ZrRh2Ni (space group P4/mmm) was studied in HSE06, where its C13 equals 163.3 GPa, its C33 equals 337.7 GPa, its C44 equals 121.2 GPa, its Poisson's ratio νH in the Hill approximation equals 0.290, its vL (polycrystal) equals 5.901 km s⁻¹ and its transverse elastic wave velocity in the polycrystal equals 3.209 km s⁻¹.
tetragonal Sr3AsIBr2 (space group #123) was studied in LDA, where its C13 equals 9.23 GPa, its C33 equals 94.25 GPa, its C44 equals 13.43 GPa, its Poisson's ratio νH in the Hill approximation equals 0.255, its vL (polycrystal) equals 3.819 km s⁻¹ and its transverse elastic wave velocity in the polycrystal equals 2.190 km s⁻¹.